InGeS3 (C2/m)
functional: rVV10
enthalpy of formation: -0.48 eV atom⁻¹